{"compound": "isolated system of one neutral lanthanum atom and one neutral gold atom", "system": "lowest electronic state found, head-on collision, vs. center-of-mass energy", "method": "scalar-relativistic CCSD(T)", "remark": "not checked against measurements", "r_min(E = 1000 eV) [Å]": 0.780, "r_min(E = 3000 eV) [Å]": 0.576}
{"compound": "an isolated pair of neutral Zn and Sr atoms", "system": "lowest electronic state found, head-on collision, by centre-of-mass energy", "method": "scalar-relativistic ωB97M-V", "remark": "not checked against measurements", "r_min(E = 1 eV) [Å]": 2.668, "r_min(E = 3 eV) [Å]": 2.237, "r_min(E = 10 eV) [Å]": 1.730, "r_min(E = 30 eV) [Å]": 1.373, "r_min(E = 100 eV) [Å]": 1.060, "r_min(E = 300 eV) [Å]": 0.818}
{"compound": "isolated system of one neutral chromium atom and one neutral indium atom", "system": "lowest electronic state found, head-on collision, vs. center-of-mass energy", "method": "scalar-relativistic ωB97M-V", "remark": "not checked against measurements", "r_min(E = 1000 eV) [Å]": 0.608, "r_min(E = 3000 eV) [Å]": 0.4271}
{"compound": "isolated system of one neutral nitrogen atom and one neutral strontium atom", "system": "lowest electronic state found, head-on collision, vs. center-of-mass energy", "method": "scalar-relativistic CCSD(T)", "remark": "not checked against measurements", "r_min(E = 3000 eV) [Å]": 0.2634}
{"compound": "isolated system of one neutral krypton atom and one neutral thallium atom", "system": "lowest electronic state found, head-on collision, vs. center-of-mass energy", "method": "scalar-relativistic r²SCAN", "remark": "not checked against measurements; lacks spin-orbit coupling, which matters here", "r_min(E = 1 eV) [Å]": 2.531, "r_min(E = 3 eV) [Å]": 2.226, "r_min(E = 10 eV) [Å]": 1.872, "r_min(E = 30 eV) [Å]": 1.555, "r_min(E = 100 eV) [Å]": 1.231}
{"compound": "isolated system of one neutral molybdenum atom and one neutral bismuth atom", "system": "lowest electronic state found, head-on collision, vs. center-of-mass energy", "method": "scalar-relativistic LDA", "remark": "not checked against measurements", "r_min(E = 300 eV) [Å]": 0.999, "r_min(E = 1000 eV) [Å]": 0.748, "r_min(E = 3000 eV) [Å]": 0.546}
{"compound": "isolated system of one neutral beryllium atom and one neutral nickel atom", "system": "lowest electronic state found, head-on collision, vs. center-of-mass energy", "method": "scalar-relativistic ωB97M-V", "remark": "not checked against measurements", "r_min(E = 1000 eV) [Å]": 0.2917, "r_min(E = 3000 eV) [Å]": 0.177}
{"compound": "an isolated pair of neutral B and C atoms", "system": "lowest electronic state found, head-on collision, by centre-of-mass energy", "method": "scalar-relativistic r²SCAN", "remark": "not checked against measurements", "r_min(E = 1 eV) [Å]": 1.040, "r_min(E = 3 eV) [Å]": 0.998, "r_min(E = 10 eV) [Å]": 0.894, "r_min(E = 30 eV) [Å]": 0.732, "r_min(E = 100 eV) [Å]": 0.4915, "r_min(E = 300 eV) [Å]": 0.3149}
{"compound": "isolated system of one neutral scandium atom and one neutral tin atom", "system": "lowest electronic state found, head-on collision, vs. center-of-mass energy", "method": "scalar-relativistic LDA", "remark": "not checked against measurements", "r_min(E = 1000 eV) [Å]": 0.603, "r_min(E = 3000 eV) [Å]": 0.4147}
{"compound": "isolated system of one neutral rhodium atom and one neutral platinum atom", "system": "lowest electronic state found, head-on collision, vs. center-of-mass energy", "method": "scalar-relativistic PBE0", "remark": "not checked against measurements; lacks spin-orbit coupling, which matters here", "r_min(E = 1 eV) [Å]": 1.840, "r_min(E = 3 eV) [Å]": 1.770, "r_min(E = 10 eV) [Å]": 1.627, "r_min(E = 30 eV) [Å]": 1.437, "r_min(E = 100 eV) [Å]": 1.192}
{"compound": "isolated system of one neutral tellurium atom and one neutral tantalum atom", "system": "lowest electronic state found, head-on collision, vs. center-of-mass energy", "method": "scalar-relativistic MP2", "remark": "not checked against measurements; lacks spin-orbit coupling, which matters here", "r_min(E = 1 eV) [Å]": 1.935, "r_min(E = 3 eV) [Å]": 1.877, "r_min(E = 10 eV) [Å]": 1.740, "r_min(E = 30 eV) [Å]": 1.536, "r_min(E = 100 eV) [Å]": 1.254}
{"compound": "isolated system of one neutral potassium atom and one neutral tungsten atom", "system": "lowest electronic state found, head-on collision, vs. center-of-mass energy", "method": "scalar-relativistic CCSD(T)", "remark": "not checked against measurements", "r_min(E = 300 eV) [Å]": 0.841, "r_min(E = 1000 eV) [Å]": 0.606}
{"compound": "isolated system of one neutral rubidium atom and one neutral tungsten atom", "system": "lowest electronic state found, head-on collision, vs. center-of-mass energy", "method": "scalar-relativistic ωB97M-V", "remark": "not checked against measurements; lacks spin-orbit coupling, which matters here", "r_min(E = 1 eV) [Å]": 2.257, "r_min(E = 3 eV) [Å]": 2.054, "r_min(E = 10 eV) [Å]": 1.766, "r_min(E = 30 eV) [Å]": 1.490, "r_min(E = 100 eV) [Å]": 1.191}
{"compound": "isolated system of one neutral argon atom and one neutral copper atom", "system": "lowest electronic state found, head-on collision, vs. center-of-mass energy", "method": "scalar-relativistic MP2", "remark": "not checked against measurements", "r_min(E = 1000 eV) [Å]": 0.501, "r_min(E = 3000 eV) [Å]": 0.3333}
{"compound": "isolated system of one neutral cadmium atom and one neutral mercury atom", "system": "lowest electronic state found, head-on collision, vs. center-of-mass energy", "method": "scalar-relativistic r²SCAN", "remark": "not checked against measurements", "r_min(E = 1 eV) [Å]": 2.362, "r_min(E = 3 eV) [Å]": 2.121, "r_min(E = 10 eV) [Å]": 1.838, "r_min(E = 30 eV) [Å]": 1.575, "r_min(E = 100 eV) [Å]": 1.281, "r_min(E = 300 eV) [Å]": 1.017}
{"compound": "isolated system of one neutral magnesium atom and one neutral arsenic atom", "system": "lowest electronic state found, head-on collision, vs. center-of-mass energy", "method": "scalar-relativistic MP2", "remark": "not checked against measurements", "r_min(E = 1 eV) [Å]": 1.988, "r_min(E = 3 eV) [Å]": 1.805, "r_min(E = 10 eV) [Å]": 1.527, "r_min(E = 30 eV) [Å]": 1.206, "r_min(E = 100 eV) [Å]": 0.903, "r_min(E = 300 eV) [Å]": 0.684}
{"compound": "isolated system of one neutral beryllium atom and one neutral copper atom", "system": "lowest electronic state found, head-on collision, vs. center-of-mass energy", "method": "scalar-relativistic LDA", "remark": "not checked against measurements", "r_min(E = 1 eV) [Å]": 1.405, "r_min(E = 3 eV) [Å]": 1.302, "r_min(E = 10 eV) [Å]": 1.104, "r_min(E = 30 eV) [Å]": 0.885, "r_min(E = 100 eV) [Å]": 0.661, "r_min(E = 300 eV) [Å]": 0.4724}
{"compound": "isolated system of one neutral phosphorus atom and one neutral germanium atom", "system": "lowest electronic state found, head-on collision, vs. center-of-mass energy", "method": "scalar-relativistic Hartree-Fock", "remark": "not checked against measurements", "r_min(E = 1 eV) [Å]": 1.763, "r_min(E = 3 eV) [Å]": 1.648, "r_min(E = 10 eV) [Å]": 1.458, "r_min(E = 30 eV) [Å]": 1.227, "r_min(E = 100 eV) [Å]": 0.934, "r_min(E = 300 eV) [Å]": 0.704}
{"compound": "isolated system of one neutral arsenic atom and one neutral iodine atom", "system": "lowest electronic state found, head-on collision, vs. center-of-mass energy", "method": "scalar-relativistic Hartree-Fock", "remark": "not checked against measurements", "r_min(E = 1 eV) [Å]": 2.088, "r_min(E = 3 eV) [Å]": 1.963, "r_min(E = 10 eV) [Å]": 1.747, "r_min(E = 30 eV) [Å]": 1.493, "r_min(E = 100 eV) [Å]": 1.181, "r_min(E = 300 eV) [Å]": 0.918}
{"compound": "isolated system of one neutral helium atom and one neutral argon atom", "system": "lowest electronic state found, head-on collision, vs. center-of-mass energy", "method": "scalar-relativistic MP2", "remark": "the same calculation in r2SCAN missed its lab check on noble gases' repulsion below 80 eV", "r_min(E = 1 eV) [Å]": 1.872, "r_min(E = 3 eV) [Å]": 1.576, "r_min(E = 10 eV) [Å]": 1.226, "r_min(E = 30 eV) [Å]": 0.864, "r_min(E = 100 eV) [Å]": 0.548, "r_min(E = 300 eV) [Å]": 0.359}
{"compound": "an isolated pair of neutral Na and Sc atoms", "system": "lowest electronic state found, head-on collision, by centre-of-mass energy", "method": "scalar-relativistic Hartree-Fock", "remark": "not checked against measurements", "r_min(E = 1 eV) [Å]": 2.567, "r_min(E = 3 eV) [Å]": 2.007, "r_min(E = 10 eV) [Å]": 1.528, "r_min(E = 30 eV) [Å]": 1.208, "r_min(E = 100 eV) [Å]": 0.869, "r_min(E = 300 eV) [Å]": 0.610}
{"compound": "isolated system of one neutral krypton atom and one neutral rubidium atom", "system": "lowest electronic state found, head-on collision, vs. center-of-mass energy", "method": "scalar-relativistic Hartree-Fock", "remark": "not checked against measurements", "r_min(E = 1000 eV) [Å]": 0.628, "r_min(E = 3000 eV) [Å]": 0.4433}
{"compound": "isolated system of one neutral argon atom and one neutral lanthanum atom", "system": "lowest electronic state found, head-on collision, vs. center-of-mass energy", "method": "scalar-relativistic ωB97M-V", "remark": "not checked against measurements", "r_min(E = 1 eV) [Å]": 2.466, "r_min(E = 3 eV) [Å]": 2.174, "r_min(E = 10 eV) [Å]": 1.827, "r_min(E = 30 eV) [Å]": 1.501, "r_min(E = 100 eV) [Å]": 1.158, "r_min(E = 300 eV) [Å]": 0.864}
{"compound": "isolated system of one neutral nickel atom and one neutral xenon atom", "system": "lowest electronic state found, head-on collision, vs. center-of-mass energy", "method": "scalar-relativistic ωB97M-V", "remark": "not checked against measurements", "r_min(E = 1 eV) [Å]": 2.160, "r_min(E = 3 eV) [Å]": 1.867, "r_min(E = 10 eV) [Å]": 1.609, "r_min(E = 30 eV) [Å]": 1.364, "r_min(E = 100 eV) [Å]": 1.097, "r_min(E = 300 eV) [Å]": 0.871}